{"compound": "WSrLiF8", "space_group": "I-4", "method": "r2SCAN+U", "magnitude of the spin contribution to the tungsten magnetic moment in the presence of SOC [μB]": 0.50, "net spin magnetisation including spin-orbit coupling [μB per formula unit]": 0.99}
{"compound": "Ca4RhZn", "space_group": "C2/c", "method": "r2SCAN", "V/N [A^3/atom]": 29}
{"compound": "Al3GaAu4La2", "space_group": "P-4m2", "method": "r2SCAN", "density of states at the Fermi energy including spin-orbit interaction [per eV per atom]": 0.50}
{"compound": "Ca2SrF7", "space_group": "C2/m", "method": "r2SCAN", "nearest-neighbour F–F distance [Å]": 2.15, "nearest-neighbour bond length d(Ca–F) [Å]": 2.33, "nearest-neighbour bond length d(Sr–F) [Å]": 2.45}
{"compound": "PuAm2O6", "space_group": "P-3m1", "method": "r2SCAN+U", "reflectance at 450 nm [%]": 15, "reflectance at 550 nm [%]": 11, "reflectance at 633 nm [%]": 8, "reflectance at 650 nm [%]": 11}
{"compound": "VNbCAs", "space_group": "P63mc", "method": "r2SCAN", "unscreened Drude plasma frequency ħω_p [eV]": 4.40, "minimum unscreened plasma energy over polarizations [eV]": 4.07, "lowest plasmon energy [eV]": 21.14, "−Re(ε)/Im(ε) at a wavelength of 633 nm": 0.02, "solar absorptance of an opaque sample [%]": 43, "visible light transmittance of a 10 nm film [%]": 24}
{"compound": "U3CaRb4S12", "space_group": "Im-3m", "method": "r2SCAN+rVV10", "energy above hull (E_hull) [meV/atom]": 62, "atomisation energy per atom [eV atom⁻¹]": 4.56, "theoretical density [g/cm^3]": 4.43, "SOC-corrected formation energy [eV atom⁻¹]": -1.562}
{"compound": "MgLa3", "space_group": "Pm-3m", "method": "r2SCAN", "magnetization M [μB per atom]": 0.0}